Simulation summary

r2SCAN meta-GGA gives cubic Ir$_{4}$ScY (space group F-43m, #216) a spectral reflectance R(λ) at 450 nm of 73 %, a spectral reflectance R(λ) at 550 nm of 68 %, a spectral reflectance R(λ) at 633 nm of 70 % and a spectral reflectance R(λ) at 650 nm of 68 %.
r²SCAN+rVV10 gives tetragonal BiIn$_{2}$S$_{4}$ (space group P4/nnc, #126) a ΔE(VB1–VB2) of 0.00 eV.
r2SCAN meta-GGA gives LaAgW2O8 (space group C2/m) an inverse volume compressibility of 93.8 GPa.
r2SCAN meta-GGA predicts that WCr4Ru (space group F-43m) has an average QTAIM charge of W of 0.11 e, an average QTAIM charge of Cr of 0.16 e and an average QTAIM charge of Ru of -0.75 e.
r2SCAN meta-GGA gives orthorhombic AlBa$_{4}$Ge$_{3}$ (space group Pmm2, #25) a volume of 34.2 Å3/atom.
r2SCAN meta-GGA predicts that monoclinic CO$_{3}$Rb$_{2}$ (space group P2$_{1}$/c, #14) has a hole effective mass m$_{h}$* at 5° from [100] of 7.2 m0 and a b-axis hole mass m$_{h}$,b of 15 m0.
r²SCAN+rVV10 predicts that triclinic C$_{6}$H$_{18}$CoHgN$_{4}$S$_{5}$Sb$_{2}$ (space group P-1, #2) has a total magnetic moment per atom of 0.00 μ_B/atom.
r2SCAN meta-GGA gives EuHfS3 (space group Pnma) an average QTAIM charge of Eu of 1.58 e, an average QTAIM charge of Hf of 2.22 e and an average QTAIM charge of S of -1.27 e.
r²SCAN+rVV10 gives Li2TlAsBr6 (space group R-3, No. 148) a 4p-projected electron count per Br site in the occupied bands of 5.4 and an occupied Br 4p band centre relative to the VBM of -2.17 eV.
r2SCAN meta-GGA gives Ni5Pd2Pt5 (space group C2/m) a closest Ni–Pt contact distance of 2.54 Å, a closest Ni–Pd contact distance of 2.64 Å and a closest Pd–Pt contact distance of 2.66 Å.
r2SCAN meta-GGA gives orthorhombic Au$_{3}$Ca$_{2}$In$_{4}$Si$_{2}$ (space group Cmmm, #65) an interband ε$_{2}$ at 3 eV of 14 and an interband ε$_{2}$ at 5 eV of 4.4.
r²SCAN shifted to the HSE06 gap predicts that alpha-CuN$_{2}$O$_{6}$ has a direct absorption edge (α = 1 μm⁻¹) of 3.97 eV, a calculated blueshift of the absorption onset from the bandgap of 0.01 eV, a direct absorption edge (α = 10 μm⁻¹) of 4.23 eV, an absorption coefficient at 589 nm from direct transitions of 0.00 per μm and a theoretical maximum power conversion efficiency of a 0.5 μm thick solar cell from direct absorption of 0.0 %.